DFT results

At the r2SCAN level, LaZr in Pbcm shows a Fermi-level density of states of 1.21 per eV per atom. At the r2SCAN+rVV10 level, CrNb2Se2S4 in Pm shows a Fermi-level density of states of 0.26 per eV per atom. At the r2SCAN level, LaIrSiH in P4/nmm shows a Fermi-level density of states of 0.39 per eV per atom. According to r2SCAN, Sc2Pd9Sb in P4/mmm has a Fermi-level density of states of 0.19 per eV per atom. According to r2SCAN, SrAu2Zn3 in P6/mmm has a Fermi-level density of states of 0.41 per eV per atom. According to r2SCAN, Ba5SrCa2 in Pmc21 has a Fermi-level density of states of 0.44 per eV per atom. At the r2SCAN level, Ir2Al2Si in P-3m1 shows a Fermi-level density of states of 0.35 per eV per atom. According to r2SCAN, LaMgCu4Al2 in R-3m has a Fermi-level density of states of 0.67 per eV per atom.